Calculated properties

Mg3CaH8 in #71, at 1.5 GPa by GLLB-SC => mean electron mass 0.66 m_e